Computed values

AlGaInN$_3$ [Cm, No. 8]; DFT (PBEsol); atomic volume: 12.4 Å³/atom
CdTi(100) [P4/nmm, No. 129], 5.7 Å film; r2SCAN meta-GGA (remark: doubtful: it includes the strain energy of another functional's geometry); surface energy γ: 1.39 J/m2
Au$_2$O$_3$ [Fdd2, No. 43]; r2SCAN meta-GGA; calculated minimum direct band gap: 1.512 eV
Sb3As5 [R3m]; SevenNet-l3i5 (machine-learned potential); atomic volume: 26.1 Å³/atom